Calculated properties

## LaMnFeSi2 (100) surface (space group I-4m2), d_slab = 5.9 Å
r²SCAN results
net magnetic moment: 1.1 μB/atom

## Ba2IrO6 (space group P63mc), Rh substituting for Ir, 1 in 4
r²SCAN results
lattice constant a: 5.731 Å
lattice constant c: 9.333 Å
mean distance from the doped site to its 6 nearest neighbours: 1.915 Å
change in volume per atom: 0.696 %

## ZnO (100) surface (space group Pnma), d_slab = 19.8 Å
r2SCAN-L results
ionization energy: 5.7 eV
measured: ZnO (P63mc): ionisation energy = 8 eV (approximate)

## TiRh2Sn (space group I4/mmm), neutral missing tin atom (v_{Sn}), 32-atom supercell, referenced to the pure elements
r²SCAN results
formation energy: 2.4 eV

## 2H-TaSe2 (space group P63/mmc), substitutional nitrogen impurity at the selenium site (N_{Se}), site fraction 1/16
r2SCAN+D3(BJ) results
lattice constant a: 3.421 Å
lattice constant c: 12.99 Å
mean distance from the doped site to its 3 nearest neighbours: 2.019 Å
change in volume per atom: -1.431 %

## RhAl8 (space group I4/mmm)
PBEsol+DMFT results
largest lasting moment of a d shell in the paramagnet: 0.043 μB
largest instantaneous moment of a d shell: 1.140 μB
mass enhancement of the quasiparticles: 1.015

## La2SeF2Cl2 (space group R-3m), two-dimensional (2D) nanosheet, 1-layer-thick film
r2SCAN+D3(BJ) results
ionization energy: 7.0 eV

## MgSc2Se (space group R-3m)
PET-OMat-S (machine-learned potential) results
shear modulus (Hill average): 30.60 GPa
Young's modulus (Hill average): 76.56 GPa
elastic constant C11: 104.7 GPa
elastic constant C12: 28.12 GPa
elastic constant C13: 33.16 GPa
elastic constant C33: 69.51 GPa